Within B3LYP-D4/C-PCM, ZrF₃–OSi(OH)₃ in an aqueous environment (starting species, no attack yet on the dash-marked bond) is found to have a Zr–O(leaving group) distance of 1.943 Å.